KLu₂F₇ [#65]
functional: r²SCAN
effective hole mass parallel to a: 6.3 m₀
hole effective mass along [001]: 6.6 m₀
hole effective mass along the b axis: 7.2 m₀